{"formula": "anti-CdI2-type dititanium oxide", "sg": "P-3m1, No. 164", "case": "substitutional niobium impurity at the titanium site (Nb_Ti), 1 in every 18 substituted", "xc": "PBEsol", "DOS within ~0.4 eV of EF [states/eV per atom]": 0.438}
{"formula": "monoclinic AsMo2S2", "sg": "P21/m, No. 11", "xc": "PBEsol", "mean atomic volume [Å^3/atom]": 16.6}
{"formula": "orthorhombic Al7As3P3Sb", "sg": "Imm2, No. 44", "xc": "r2SCAN", "cell parameter a [Å]": 4.004, "b-axis lattice constant [Å]": 4.004, "cell parameter along the c axis [Å]": 39.61}
{"formula": "tetragonal PdTa", "sg": "P4/nmm, No. 129", "case": "substitutional molybdenum impurity at the palladium site (Mo_Pd), 1 in every 16 substituted", "xc": "HSE06", "remark": "doubtful: it includes the strain energy of another functional's geometry", "substitutional energy [eV]": 1.92}
{"formula": "Co2PtPd", "sg": "P4/nmm", "case": "(100) surface, 6.6 Å film", "xc": "GAM", "net spin moment [μB per atom]": 1.19}
{"formula": "KLiZnTe2", "sg": "C2/m", "xc": "PBEsol", "B0 [GPa]": 22}
{"formula": "tetragonal ordered IrIn0.5Ga0.5 (110)", "sg": "P4/mmm, No. 123", "case": "t_film = 12.6 Å", "xc": "HSE06", "work function Φ [eV]": 4.81}
{"formula": "Au", "sg": "Im-3m", "case": "Zn substituting for Au, 1 in 54", "xc": "r2SCAN", "remark": "doubtful", "DOS within ~0.4 eV of EF [states/eV per atom]": 0.297}
{"formula": "rhombohedral Ru7Ta6", "sg": "R-3m, No. 166", "xc": "PET-MAD-S 1.6 (machine-learned potential)", "formation energy [eV per atom]": -0.22}
{"formula": "tetragonal HgP2 (001)", "sg": "P43212, No. 96", "case": "t_film = 19.6 Å", "xc": "LDA", "VBM depth below vacuum [eV]": 4.86}
{"formula": "monoclinic FeN2Sr (010)", "sg": "P21/c, No. 14", "case": "t_film = 15.3 Å", "xc": "r2SCAN", "average nearest-neighbor distance ⟨dNN⟩ [Å]": 1.936, "slab thickness between the outermost nuclei [Å]": 14.00, "smallest interatomic separation [Å]": 1.634}
{"formula": "UBN", "sg": "Cmcm", "xc": "HSE06", "DOS within ~0.2 eV of EF [states/eV per atom]": 0.523}
{"formula": "Ba2SrFeO6", "sg": "I4/m", "case": "(100) surface, 11.8 Å film", "xc": "PBEsol", "net spin moment [μB per atom]": 0.40}
{"formula": "rhombohedral Al3NiPt2", "sg": "R3m, No. 160", "case": "substitutional indium impurity at the aluminum site (In_Al) (site 1 of 3), 1 in every 12 substituted", "xc": "HSE06", "DOS within ~0.4 eV of EF [states/eV per atom]": 0.362}
{"formula": "tetragonal C3Hf2V", "sg": "I4/mmm, No. 139", "xc": "r2SCAN", "mean atomic volume [Å^3/atom]": 11.4}
{"formula": "tetragonal BaPt2Zn4", "sg": "P42/mnm, No. 136", "xc": "PBEsol", "lowest optical phonon frequency at Γ (imaginary shown as negative) [cm⁻¹]": 53.69}
{"formula": "2H-TaSe2", "sg": "P63/mmc", "case": "Zr substituting for Ta, 12.5% Zr", "xc": "r2SCAN+D3(BJ)", "cell parameter a [Å]": 3.477, "cell parameter along the c axis [Å]": 12.99, "average nearest-neighbor distance at the 6-coordinate dopant site [Å]": 2.663, "relative variation of the volume per atom [%]": 1.855}
{"formula": "layered LiO2Rh", "xc": "TASK", "theoretical Eg (direct) [eV]": 2.032}
{"formula": "HfNb2Si2", "case": "(100) film, about 10 Å thick (on the ordered crystal's own axes)", "xc": "PBEsol", "theoretical band gap Eg [eV]": 0.00}
{"formula": "BaZnAlSi2", "sg": "I-4m2", "xc": "MACE-MPA-0 (machine-learned potential)", "remark": "doubtful: it relaxed to a cell whose proportions differ from the given one's by over 8%; without LO-TO splitting", "highest optical phonon frequency at Γ [cm⁻¹]": 288}
{"formula": "hexagonal Mg2Pt3Sc3", "sg": "P63/mcm, No. 193", "case": "substitutional cobalt impurity at the platinum site (Co_Pt), 1 in every 12 substituted", "xc": "r2SCAN", "substitutional energy [eV]": 2.87}
{"formula": "NbMo2ReS8", "sg": "Pmm2", "case": "I substituting for S (next to 1 Mo and 2 Nb), 1 in 16", "xc": "v2-sregTM", "DOS within ~0.4 eV of EF [states/eV per atom]": 0.320}
{"formula": "monoclinic lithium orthoantimonate (010)", "sg": "P2/c, No. 13", "case": "t_film = 12.2 Å", "xc": "EV93", "conduction band minimum below the vacuum level [eV]": 3.70}
{"formula": "tetragonal Ni2SnU2 (100)", "sg": "P4/mbm, No. 127", "case": "t_film = 10.0 Å", "xc": "LDA", "work function Φ [eV]": 3.72}